gaseous SnCl4(NHMe2)⁻, doublet, anion of: tetrachloro(dimethylamine)tin / ωB97X-D3(BJ) / Hirshfeld charge on the Sn atom 0.35 e / least positive Hirshfeld charge on one Cl atom -0.39 e / most positive Hirshfeld charge on one Cl atom -0.30 e / Hirshfeld charge on the dimethylamine ligand 0.05 e / Hirshfeld spin population on the Sn atom 0.40 / lowest Hirshfeld spin population on one Cl atom 0.04
gaseous SnMe2I⁺, singlet, cation of: iododimethyltin / ωB97X-D3(BJ) / Hirshfeld charge on the Sn atom 0.76 e / Hirshfeld charge on each methyl ligand 0.07 e / Hirshfeld charge on the I atom 0.10 e
gaseous SnH3(NEt2)⁺, doublet, cation of: (diethylamido)trihydridotin / ωB97X-D3(BJ) / Hirshfeld charge on the Sn atom 0.57 e / Hirshfeld charge on each lone H on the central Sn -0.04 e / Hirshfeld charge on the diethylamido ligand 0.55 e / Hirshfeld spin population on the Sn atom 0.02 / Hirshfeld spin population on each lone H on the central Sn 0.01 / Hirshfeld spin population on the diethylamido ligand 0.96
gaseous SnH3(SMe), name: trihydrido(methanethiolato)tin / ωB97X-D3(BJ) / Hirshfeld charge on the Sn atom 0.38 e / Hirshfeld charge on each lone H on the central Sn -0.08 e / Hirshfeld charge on the methanethiolato ligand -0.13 e
gaseous Sn(OH)(OiPr)⁻, doublet, anion of: hydroxo(isopropoxo)tin / ωB97X-D3(BJ) / Hirshfeld charge on the Sn atom -0.13 e / Hirshfeld charge on the hydroxo ligand -0.37 e / Hirshfeld charge on the isopropoxo ligand -0.49 e / Hirshfeld spin population on the Sn atom 0.87 / Hirshfeld spin population on the hydroxo ligand 0.06 / Hirshfeld spin population on the isopropoxo ligand 0.07
gaseous SnMe2I, name: iododimethyltin / ωB97X-D3(BJ) / Hirshfeld charge on the Sn atom 0.37 e / Hirshfeld charge on each methyl ligand -0.10 e / Hirshfeld charge on the I atom -0.18 e / Hirshfeld spin population on the Sn atom 0.65 / Hirshfeld spin population on each methyl ligand 0.12 / Hirshfeld spin population on the I atom 0.12
gaseous Sn(OtBu)3⁺, singlet, cation of: tris(tert-butoxo)tin / ωB97X-D3(BJ) / Hirshfeld charge on the Sn atom 0.91 e / Hirshfeld charge on each tert-butoxo ligand 0.03 e
gaseous SnMe2(OH), name: hydroxodimethyltin / ωB97X-D3(BJ) / Hirshfeld charge on the Sn atom 0.46 e / least positive Hirshfeld charge on one methyl ligand -0.11 e / most positive Hirshfeld charge on one methyl ligand -0.10 e / Hirshfeld charge on the hydroxo ligand -0.25 e / Hirshfeld spin population on the Sn atom 0.66 / lowest Hirshfeld spin population on one methyl ligand 0.12
gaseous SnMe2(iPr), name: isopropyldimethyltin / ωB97X-D3(BJ) / Hirshfeld charge on the Sn atom 0.35 e / Hirshfeld charge on each methyl ligand -0.13 e / Hirshfeld charge on the isopropyl ligand -0.09 e / Hirshfeld spin population on the Sn atom 0.72 / Hirshfeld spin population on each methyl ligand 0.08 / Hirshfeld spin population on the isopropyl ligand 0.11
gaseous SnClI⁺, doublet, cation of: chloroiodotin / ωB97X-D3(BJ) / Hirshfeld charge on the Sn atom 0.74 e / Hirshfeld charge on the Cl atom -0.05 e / Hirshfeld charge on the I atom 0.31 e / Hirshfeld spin population on the Sn atom 0.00 / Hirshfeld spin population on the Cl atom 0.24 / Hirshfeld spin population on the I atom 0.76
gaseous SnH3(NHMe), name: trihydrido(methylamido)tin / ωB97X-D3(BJ) / Hirshfeld charge on the Sn atom 0.45 e / least positive Hirshfeld charge on one lone H on the central Sn -0.10 e / most positive Hirshfeld charge on one lone H on the central Sn -0.09 e / Hirshfeld charge on the methylamido ligand -0.18 e
gaseous SnBrI⁺, doublet, cation of: bromoiodotin / ωB97X-D3(BJ) / Hirshfeld charge on the Sn atom 0.70 e / Hirshfeld charge on the Br atom 0.04 e / Hirshfeld charge on the I atom 0.25 e / Hirshfeld spin population on the Sn atom 0.00 / Hirshfeld spin population on the Br atom 0.35 / Hirshfeld spin population on the I atom 0.65